1. HfO2:Mg (Pca2₁, 6.25% cation-site substitution, 3.12% of O sites vacant for charge balance), (111) thin film under 0% biaxial strain, one quasirandom Hf30Mg2O62 supercell: GGA-PBEsol (remark: not checked against measurements) a 5.214 Å, unit-cell edge b 5.028 Å, c-axis lattice constant 5.046 Å
2. planar-constrained hexagonal h-AlN with 4.17% of the cations replaced by B, pinned to the wurtzite polymorph's (0001) surface mesh, biaxial in-plane strain of 0%, cation disorder from a single Al46B2N48 SQS: r2SCAN meta-GGA (remark: not checked against measurements) a 3.086 Å, c-axis lattice constant 4.505 Å
3. wurtzite ZnO containing 25 at.% cadmium relative to total cations, (0001) thin film under +2% biaxial strain, one quasirandom Zn36Cd12O48 supercell: r2SCAN meta-GGA (remark: not checked against measurements) a 3.397 Å, c-axis lattice constant 5.189 Å
4. zincblende Al0.67Sc0.33N with 6.25% Hf and 2.08% charge-compensating vacancies on the cation sublattice, zero stress, one Al28Sc16Hf3N48 special quasirandom structure (SQS): DFT-LDA (remark: not checked against measurements) a 4.538 Å